Computed values

Q: What does r²SCAN give for monoclinic Zr₂TiN₂(101) (C2/m, #12)?
A: The surface energy is 1.9 J/m2.